DFT results

* NbRhZn intermetallic (space group I4mm, No. 107): AM05 (remark: doubtful: it includes the strain energy of another functional's geometry) formation energy -0.30 eV per atom
* SrCaN$_4$ (strontium calcium nitride) (space group C2, No. 5): WC formation energy -0.85 eV per atom